Computed values

tetragonal (P42/nmc) ZrO2 co-doped with Ga on 3.12% and Sc on 3.12% of the cation sites, with compensating vacancies on 1.56% of the O sites, fully relaxed Zr30GaScO63 supercell, one special quasi-random structure by DFT (LDA) (remark: the same calculation in r2SCAN+rVV10 missed its lab check) => mean static dielectric constant at fixed strain 35.7, minimum principal static dielectric constant (clamped, constant strain) 22.9, intermediate principal clamped static permittivity ε^S 40.2, maximum principal static dielectric constant, strain-clamped 44.0
periodic stack of TiO2 and GeO2 (100) layers sharing one rutile lattice, 7 cation layers alternating with 1, unstressed P2/m phase, parent rutile axes, single-domain state at 0 K, strain held fixed by DFT-PBEsol (remark: the same calculation in r2SCAN+rVV10 missed its lab check; undoped rutile TiO2 comes out much too soft) => avg. static dielectric constant κ 316, total (electronic + ionic) out-of-plane dielectric constant 97.5, static dielectric constant along a 97.6, static permittivity in the b direction 147, static dielectric tensor component ε_cc 700
erbium-doped HfO2 in the polar Pca2_1 phase, Er on 6.25% of cation sites with compensating V_O on 1.56% of O sites, (111) layer biaxially strained by +2%, one Hf30Er2O63 quasirandom cell, no configurational averaging by DFT-PBEsol (remark: not checked against measurements) => mean static dielectric constant at fixed strain 25.6, through-thickness static dielectric constant at fixed strain 23.7, orientationally averaged ε_∞ 5.06, static k value along the long a-axis at fixed strain 21.3, ε_b at fixed strain (static) 27.3, ε_33^S (static, polar axis c) 28.0
Ruddlesden-Popper Sr2TiO4 with 1 La for Sr and 1 Sc for Ti in 4 formula units, lowest arrangement found, stress-free, space group P1, the ideal Ruddlesden-Popper cell's axes a ≤ b, single domain at 0 K and fixed strain by DFT (LDA) (remark: the same calculation in r2SCAN+rVV10 missed its lab check; the cell is polar, so this may be a frozen ferroelectric's response) => avg. static dielectric constant κ 47.3, static dielectric constant along a 58.4, static permittivity in the b direction 63.3, static dielectric tensor component ε_cc 20.2
P21/c ZrO2 with 6.25% of the cations replaced by Ti, ε_xx = ε_yy = +3% referred to the polar phase's (001) plane, this phase's own lowest-energy orientation, one SQS realization, Zr30Ti2O64 by DFT (r2SCAN) (remark: not checked against measurements) => mean static dielectric constant at fixed strain 22.2, clamped out-of-plane static permittivity, with the long and twofold axes both in the film plane 25.1, orientationally averaged ε_∞ 4.93, minimum principal static dielectric constant (clamped, constant strain) 17.8, intermediate principal clamped static permittivity ε^S 23.2, maximum principal static dielectric constant, strain-clamped 25.5
Hf0.5Zr0.5O2 in the monoclinic P21/c phase, ε_xx = ε_yy = -2% referred to the polar phase's (101) plane, this phase's own lowest-energy orientation, one SQS realization, Hf16Zr16O64 by DFT (LDA) (remark: not checked against measurements; the monoclinic phase is strongly distorted) => mean static dielectric constant at fixed strain 24.9, static permittivity normal to the film (at fixed strain, with its long axis at about 45° to the film's normal, its twofold axis in the film's plane and the normal within its acute angle) 21.9, orientationally averaged ε_∞ 5.13, minimum principal static dielectric constant (clamped, constant strain) 16.7, intermediate principal clamped static permittivity ε^S 22.2, maximum principal static dielectric constant, strain-clamped 35.8
P21/c monoclinic phase of ZrO2 with Ca dopants at 3.12% of cation sites and charge-neutralizing O vacancies at 1.56% of sites, ε_xx = ε_yy = +3% referred to the polar phase's (111) plane, this phase's own lowest-energy orientation, one SQS realization, Zr31CaO63 by DFT (r2SCAN) (remark: not checked against measurements) => mean static dielectric constant at fixed strain 21.6, static ε_zz at fixed strain, z along the film normal, the long axis at about 55° and the twofold axis at about 55° to z, and z within the obtuse angle 22.0, orientationally averaged ε_∞ 4.90, minimum principal static dielectric constant (clamped, constant strain) 17.7, intermediate principal clamped static permittivity ε^S 22.8, maximum principal static dielectric constant, strain-clamped 24.4
P21/c monoclinic phase of HfO2 with Ca dopants at 3.12% of cation sites and charge-neutralizing O vacancies at 1.56% of sites, ε_xx = ε_yy = -1% referred to the polar phase's (111) plane, this phase's own lowest-energy orientation, one SQS realization, Hf31CaO63 by DFT (LDA) (remark: not checked against measurements; the monoclinic phase is strongly distorted) => mean static dielectric constant at fixed strain 21.1, ε_r,⊥ (static, clamped), long axis ~55° and twofold axis ~55° to the film's normal, normal within its acute angle 19.7, orientationally averaged ε_∞ 4.91, minimum principal static dielectric constant (clamped, constant strain) 15.3, intermediate principal clamped static permittivity ε^S 20.4, maximum principal static dielectric constant, strain-clamped 27.6
perovskite compound SrTiO3, (111) film clamped to the lattice of SrNbO3, space group Cc, pseudocubic axes a ≤ b ≤ c, single domain at 0 K and fixed strain by r²SCAN+rVV10 with PBEsol's Born charges and ε∞ (remark: this method missed its lab check; the cell is polar, so this may be a frozen ferroelectric's response; omits the quantum motion that keeps real SrTiO3 non-polar) => avg. static dielectric constant κ 87.1, out-of-plane static dielectric constant 60.2, static dielectric constant along a 56.4, static permittivity in the b direction 102, static dielectric tensor component ε_cc 103
yttrium and niobium co-doped ZrO2, monoclinic P21/c polymorph, 12.5% and 12.5% of cation sites respectively, fully relaxed Zr24Y4Nb4O64 supercell, one special quasi-random structure by DFT-PBEsol => mean static dielectric constant at fixed strain 22.1, minimum principal static dielectric constant (clamped, constant strain) 17.7, intermediate principal clamped static permittivity ε^S 23.1, maximum principal static dielectric constant, strain-clamped 25.5
Cr-doped tetragonal (P42/nmc) Hf0.5Zr0.5O2 with Cr on 12.5% of cation sites and compensating vacancies on 3.12% of O sites, fully relaxed Hf14Zr14Cr4O62 supercell, one special quasi-random structure by DFT (r2SCAN) (remark: the same calculation in r2SCAN+rVV10 missed its lab check; the tetragonal cell is distorted, and is tetragonal only on average) => mean static dielectric constant at fixed strain 32.1, minimum principal static dielectric constant (clamped, constant strain) 21.4, intermediate principal clamped static permittivity ε^S 36.7, maximum principal static dielectric constant, strain-clamped 38.3
monoclinic (P21/c) HfO2 with Ca on 6.25% of the cation sites and compensating vacancies on 3.12% of the O sites, clamped to the polar phase's (001) plane at 0% biaxial strain, in its own lowest orientation, one quasi-random Hf30Ca2O62 cell by DFT-PBEsol (remark: not checked against measurements) => mean static dielectric constant at fixed strain 17.7, out-of-plane static permittivity at fixed strain, long axis along the film normal and twofold axis in plane 15.4, orientationally averaged ε_∞ 4.84, minimum principal static dielectric constant (clamped, constant strain) 15.0, intermediate principal clamped static permittivity ε^S 18.9, maximum principal static dielectric constant, strain-clamped 19.3
scandium and tantalum co-doped Hf0.5Zr0.5O2, monoclinic P21/c polymorph, 6.25% and 6.25% of cation sites respectively, fully relaxed Hf14Zr14Sc2Ta2O64 supercell, one special quasi-random structure by DFT (r2SCAN) => mean static dielectric constant at fixed strain 19.3, minimum principal static dielectric constant (clamped, constant strain) 15.8, intermediate principal clamped static permittivity ε^S 20.2, maximum principal static dielectric constant, strain-clamped 21.9
P21/c monoclinic phase of ZrO2 with Er dopants at 6.25% of cation sites and charge-neutralizing O vacancies at 1.56% of sites, fully relaxed Zr30Er2O63 supercell, one special quasi-random structure by r²SCAN+rVV10 => mean static dielectric constant at fixed strain 19.2, minimum principal static dielectric constant (clamped, constant strain) 16.2, intermediate principal clamped static permittivity ε^S 19.9, maximum principal static dielectric constant, strain-clamped 21.6
In-doped tetragonal (P42/nmc) Hf0.5Zr0.5O2 with In on 18.8% of cation sites and compensating vacancies on 4.69% of O sites, fully relaxed Hf13Zr13In6O61 supercell, one special quasi-random structure by hybrid DFT (HSE06) (remark: the same calculation in r2SCAN+rVV10 missed its lab check; the tetragonal cell is distorted, and is tetragonal only on average; nearer to cubic than to tetragonal) => mean static dielectric constant at fixed strain 31.1, minimum principal static dielectric constant (clamped, constant strain) 23.2, intermediate principal clamped static permittivity ε^S 27.8, maximum principal static dielectric constant, strain-clamped 42.5
tetragonal P42/nmc ZrO2 co-doped with Ta on 12.5% of cation sites and N on 6.25% of anion sites, fully relaxed Zr28Ta4O60N4 supercell, one special quasi-random structure by DFT (r2SCAN) (remark: the same calculation in r2SCAN+rVV10 missed its lab check) => mean static dielectric constant at fixed strain 50.9, minimum principal static dielectric constant (clamped, constant strain) 19.2, intermediate principal clamped static permittivity ε^S 63.1, maximum principal static dielectric constant, strain-clamped 70.4
Nd-substituted rutile TiO2 (12-f.u. supercell, 2 Nd_Ti, 1 oxygen vacancy), energetically most favorable arrangement found, no external stress, P1 space group, axes of the rutile parent cell with a ≤ b, single-domain fixed-cell response at 0 K by DFT-PBEsol (remark: the same calculation in r2SCAN+rVV10 missed its lab check; the rutile cell is partly reconstructed; the rutile cell can't hold a distortion that may lower it; the cell is polar, so this may be a frozen ferroelectric's response; undoped rutile TiO2 comes out much too soft) => avg. static dielectric constant κ 48.7, static dielectric constant along a 53.6, static permittivity in the b direction 56.4, static dielectric tensor component ε_cc 36.0
baddeleyite-type ZrO2 (P21/c) containing compensating V_O on 3.12% of the O sublattice and 12.5% Al (cation basis) that fills in turn neighboring cation planes whose normal is the polar phase's b axis, Zr28Al4O62 cell at its equilibrium lattice parameters by r²SCAN+rVV10 (remark: the monoclinic phase is strongly distorted) => mean static dielectric constant at fixed strain 18.4, minimum principal static dielectric constant (clamped, constant strain) 15.9, intermediate principal clamped static permittivity ε^S 18.6, maximum principal static dielectric constant, strain-clamped 20.6
polar orthorhombic (Pca21) Hf0.5Zr0.5O2 with Ga on 12.5% of the cation sites and compensating vacancies on 3.12% of the O sites, (111) film at +2% biaxial strain, one quasi-random Hf14Zr14Ga4O62 cell by r²SCAN+rVV10 (remark: not checked against measurements; the polar phase is strongly distorted) => mean static dielectric constant at fixed strain 28.8, through-thickness static dielectric constant at fixed strain 29.3, orientationally averaged ε_∞ 4.71, static k value along the long a-axis at fixed strain 20.1, ε_b at fixed strain (static) 29.4, ε_33^S (static, polar axis c) 36.8
indium and tantalum co-doped tetragonal-phase ZrO2 (P42/nmc), at 3.12% and 3.12% of cation sites, respectively, fully relaxed Zr30InTaO64 supercell, one special quasi-random structure by DFT (r2SCAN) (remark: the same calculation in r2SCAN+rVV10 missed its lab check; functionals disagree widely) => mean static dielectric constant at fixed strain 78.7, minimum principal static dielectric constant (clamped, constant strain) 18.6, intermediate principal clamped static permittivity ε^S 100.6, maximum principal static dielectric constant, strain-clamped 116.9
MgO (halite structure), (001) film clamped to the lattice of NbN, space group I4/mmm, pseudocubic axes a ≤ b, single domain at 0 K and fixed strain by r²SCAN+rVV10 with PBEsol's Born charges and ε∞ (remark: not checked against measurements; r2SCAN+rVV10 misses the rise in permittivity seen in real (Be,Mg)O films) => avg. static dielectric constant κ 16.0, out-of-plane static dielectric constant 6.75, static dielectric constant along a 20.6, static permittivity in the b direction 20.6, static dielectric tensor component ε_cc 6.75
P21/c ZrO2 with 9.38% of the cations replaced by Ti, fully relaxed Zr29Ti3O64 supercell, one special quasi-random structure by hybrid DFT (HSE06) => mean static dielectric constant at fixed strain 21.2, minimum principal static dielectric constant (clamped, constant strain) 16.8, intermediate principal clamped static permittivity ε^S 21.8, maximum principal static dielectric constant, strain-clamped 25.0
P42/nmc ZrO2 with 6.25 cation% Si layered plane by plane into adjacent cation planes normal to the polar phase's c-axis, Zr30Si2O64 cell at its equilibrium lattice parameters by hybrid DFT (HSE06) (remark: the same calculation in r2SCAN+rVV10 missed its lab check; the tetragonal cell is distorted, and is tetragonal only on average) => mean static dielectric constant at fixed strain 51.4, minimum principal static dielectric constant (clamped, constant strain) 20.8, intermediate principal clamped static permittivity ε^S 41.5, maximum principal static dielectric constant, strain-clamped 91.8
monoclinic (P21/c) ZrO2 with N on 1.56% of the anion sites and F on 1.56% of the anion sites, Zr32O62NF cell at its equilibrium lattice parameters by DFT (r2SCAN) => mean static dielectric constant at fixed strain 19.9, minimum principal static dielectric constant (clamped, constant strain) 16.6, intermediate principal clamped static permittivity ε^S 20.9, maximum principal static dielectric constant, strain-clamped 22.3